HSE06 with spin-orbit coupling where it matters, averaged at 300 K, over all directions run on ZnBeS2 (Pna21) finished: direction-averaged hole mass from HSE06 = 1.06 m_e
HSE06 run on Ti4ON (I41md) finished: calculated electronic band gap = 0.00 eV